First-principles data

The Mössbauer signal from 193Ir nuclei in rhombohedral NiIrPt$_{2}$ (space group R3m) was studied in DFT (r2SCAN), where its Ir isomer shift relative to Ir metal equals 0.15 mm/s.